Calculated properties

Pt4GaSn in P4/mmm, (101) facet, 10.2 Å thick film by HSE06 => DOS near EF (about ±0.2 eV) 0.272 states/eV per atom
Sc2InAlN4 in P4/mmm, neutral In vacancy, 32-atom cell by HSE06 (remark: doubtful: differences from other cells or methods may come from unequal k-meshes, smearings or other settings) => calculated largest Eg near the Fermi energy 1.597 eV, cell spin magnetic moment 0.250 Bohr magnetons, maximum spin magnetic moment on a single atom 0.071 Bohr magnetons
InGa2Te3 in Cm, sheet, 2-layer stack by r2SCAN+rVV10 => electron affinity (EA) 3.64 eV
TaTi4C5 in I4/m, (001) facet, 4.3 Å thick film by HSE06 => DOS near EF (about ±0.2 eV) 0.265 states/eV per atom
MgV2O5 in Cmcm, vanadium-site cadmium, 8.33% Cd-doped by HSE06 (remark: doubtful) => calculated largest Eg near the Fermi energy 1.128 eV
Ca4Al2N in I41/amd by PET-OMAD-S (machine-learned potential) => Voigt–Reuss–Hill shear modulus 36.02 GPa, E_VRH 86.16 GPa, elastic stiffness coefficient c11 98.43 GPa, elastic stiffness coefficient c12 24.26 GPa, elastic stiffness coefficient c13 27.39 GPa, elastic stiffness coefficient c33 73.14 GPa
NbMoSn2S8 in Pmm2 by r2SCAN+SOC => DOS near EF (about ±0.4 eV) 0.377 states/eV per atom
Hf6GaBi2 in P-62m by MN12-SX => DOS near EF (about ±0.4 eV) 0.266 states/eV per atom
NbPd2Al in P4/mmm, aluminum-site mercury, 1 out of 8 by MACE-MPA-0 (machine-learned potential) => substitution energy E_sub 2.42 eV
Sc2CuS2Te2O14 in P-1 by PBEsol => average volume per atom 13.1 Å³/atom
Mg5AuZn2 in I4/mcm by PET-OMAD-S (machine-learned potential) => elastic stiffness coefficient c44 33.86 GPa, Poisson's ratio (Hill) 0.279
Mg2YAg in F-43m, (110) facet, 5.0 Å thick film by SevenNet-0 (machine-learned potential) => specific surface energy 0.62 J m⁻²
ScBiTe3 in R3m by PET-OMAD-S+D3(BJ) (machine-learned potential) => average volume per atom 28.9 Å³/atom
In2GaAl2Sb5 in I-4m2 by HSE06 => unit-cell edge length a 4.462 Å, lattice parameter c 31.58 Å, volumetric mass density 5.082 g/cc, mean NN distance 2.720 Å, shortest nearest-neighbor distance 2.684 Å
La3Pd in Pnma, (100) surface, 7.2 Å film by HSE06 (remark: doubtful: it includes the strain energy of another functional's geometry) => specific surface energy 0.83 J m⁻²
Li2Sn2Se3 in P-1, lithium-site palladium, 1 out of 10 by vdW-DF-cx => calculated gap between the highest occupied and lowest unoccupied levels 0.000 eV